Simulation summary

r²SCAN run on LiYbSb (lithium ytterbium antimonide) [Pnma] finished: ρ = 7.06 g/cm3, energy relative to competing phases = -67 meV atom⁻¹, crystal binding energy relative to isolated atoms = 3.10 eV atom⁻¹, density of states at the Fermi level = 0.26 per eV per atom
r²SCAN run on Mg6Ni16P7 (magnesium nickel phosphide) [Fm-3m] finished: ρ = 6.36 g/cm3, energy relative to competing phases = 22 meV atom⁻¹, crystal binding energy relative to isolated atoms = 4.27 eV atom⁻¹, density of states at the Fermi level = 0.39 per eV per atom